DFT results

BaB2O4H2 [C2/m]; r²SCAN; net magnetic moment: 0.00 μB per atom
Ni2NbBO6 [Pnma]; r²SCAN; net magnetic moment: 0.00 μB per atom
In4N2S3 [C2/m]; r²SCAN+rVV10; net magnetic moment: 0.00 μB per atom
FeOCl-type TiNBr; LDA; net magnetic moment: 0.00 μB per atom
CaTl2F4 [I4/mmm]; r²SCAN; net magnetic moment: 0.00 μB per atom
LiRbSO4 [I-4]; HSE06; net magnetic moment: 0.00 μB per atom
CuNaO [Cmcm]; HSE06; net magnetic moment: 0.00 μB per atom
MgSiP2O8 [C2/m]; r²SCAN; net magnetic moment: 0.00 μB per atom